DFT results

Formula & Symmetry & Functional & Volume [Å³ per atom] \\
\hline
CdTiSeO₆ & No. 163 & PBEsol & 11.5 \\